Computed values

## monoclinic HfO2 (space group P21/c), F on O's site next to Lu on Hf's site, charge -1, spin 1/2, on the O site with 3 Hf at a mean 2.08 Å, about C1 symmetry, nucleus: Hf with 7 O at 2.04 to 2.24 Å, 3.53 Å from the atom with the most spin
DD-PBE0 on HSE06 geometries results
remark: hardly checked against measurements for such a metal; the orbital term is left out, and may be large; the isotropic part lacks core polarization
A$_{iso}$(¹⁷⁷Hf): 12.3 MHz
¹⁷⁷Hf anisotropic hyperfine parameter b (A∥ = a + 2b): -0.35 MHz